formula & symmetry & system & functional & result \\
\hline
TiAlSe & P4/nmm & on the lattice of ZrAlSe & MACE-MPA-0 (machine-learned potential) & lowest optical phonon at the zone centre (negative if imaginary) 101.2 cm⁻¹ \\
hexagonal AgIn & P6$_3$/mmc & - & HSE03 & lowest optical phonon at the zone centre (negative if imaginary) 83.31 cm⁻¹ \\
monoclinic ScGaCs$_2$O$_4$ & P2/m & - & r²SCAN+D3(BJ) & lowest optical phonon at the zone centre (negative if imaginary) 23.90 cm⁻¹; mean electronic relative permittivity 4.322; long-wavelength refractive index (mean over directions) 2.079 \\
rhombohedral Zn$_4$CdS$_5$ & R3m & +3.6% shear, axes [0001] and [11-20] & DFT (PBEsol) & lowest optical phonon at the zone centre (negative if imaginary) 38.15 cm⁻¹ \\
W6B3C & Amm2 & - & r2SCAN meta-GGA & lowest optical phonon at the zone centre (negative if imaginary) 73.60 cm⁻¹ \\
RaMgPH & P3m1 & +1% biaxial strain in the (0001) plane & r2SCAN meta-GGA & lowest optical phonon at the zone centre (negative if imaginary) 119.5 cm⁻¹; mean electronic relative permittivity 6.705; long-wavelength refractive index (mean over directions) 2.589; birefringence (extraordinary less ordinary index) -0.085 \\
L10 CuAu & P4/mmm & +1% strain applied along the [110] axis & HSE06 hybrid DFT & lowest optical phonon at the zone centre (negative if imaginary) 132.0 cm⁻¹ \\
CsAcSe2 & P63/mmc & +1.6% biaxial strain in the (11-20) plane, other dimensions held & DFT (PBEsol) & lowest optical phonon at the zone centre (negative if imaginary) 23.14 cm⁻¹; mean electronic relative permittivity 5.024; long-wavelength refractive index (mean over directions) 2.241 \\